DFT results

When n-type conduction in GeSe2 (space group Fdd2) is calculated with r2SCAN + SOC, the highest power factor over relaxation time (300 K) is 8.0 ×10¹⁰ W/(m K² s), the highest power factor over relaxation time (600 K) is 14 ×10¹⁰ W/(m K² s) and the highest power factor over relaxation time (900 K) is 20 ×10¹⁰ W/(m K² s). When n-type conduction in ordered RuSe0.5S1.5 (space group P2_1) is calculated with HSE06 + SOC, the highest power factor over relaxation time (300 K) is 2.5 ×10¹⁰ W/(m K² s), the highest power factor over relaxation time (600 K) is 6.8 ×10¹⁰ W/(m K² s) and the highest power factor over relaxation time (900 K) is 12 ×10¹⁰ W/(m K² s). When Bi3CuO6 (bismuth copper oxide) (space group Cmc2_1) is calculated with r²SCAN, the formation energy is -1.02 eV per atom. We ran r2SCAN+U+rVV10 on NiAl2Cl8 (nickel aluminum chloride) (space group C2/c) (remark: without LO-TO splitting) and found that its highest zone-center phonon is 549 cm⁻¹. We ran HSE06 + SOC on hole carriers in In2GeS (space group I-42d) and found that its highest power factor over relaxation time (300 K) is 25 ×10¹⁰ W/(m K² s), its highest power factor over relaxation time (600 K) is 57 ×10¹⁰ W/(m K² s) and its highest power factor over relaxation time (900 K) is 77 ×10¹⁰ W/(m K² s). We ran r2SCAN + SOC on CdS (cadmium sulfide) (space group P6_3mc) and found that its undoped conductivity over relaxation time (900 K) is 0.00035 ×10¹⁸ per Ω m s. When α-cristobalite SiO2 (space group P41212) is calculated with r²SCAN, the band gap's slope at 300 K (by vibrations at a fixed lattice) is -0.82 meV/K, the band gap's zero point shift (by vibrations at a fixed lattice) is -643 meV and the band gap's shift at 300 K (by vibrations at a fixed lattice) is -792 meV. We ran r2SCAN+U on MnInF3 (space group Ama2) (remark: has imaginary modes) and found that its most imaginary phonon frequency is -28 cm-1, its highest phonon frequency is 484 cm-1 and its highest longitudinal phonon frequency at gamma is 475 cm-1.